First-principles data

## LiTiV₂O₆ (space group Cm)
DFT (PBE) results
remark: doubtful: it includes the strain energy of another functional's geometry
formation energy: -2.47 eV per atom

## ZnO (space group F-43m), -4.5% biaxial strain in the (110) plane, other dimensions held
DFT (PBEsol) results
mean distance to the nearest neighbour: 1.912 Å
shortest distance from O to its first shell of neighbours: 1.912 Å
longest distance from O to its first shell of neighbours: 1.921 Å

## HfZrN (space group Cmmm)
TPSS results
density of states within about 0.2 eV of the Fermi level: 0.447 states/eV per atom

## MgCu₂ZnO₄ (space group Pmmm)
DFT (PBE) results
density of states within about 0.2 eV of the Fermi level: 0.370 states/eV per atom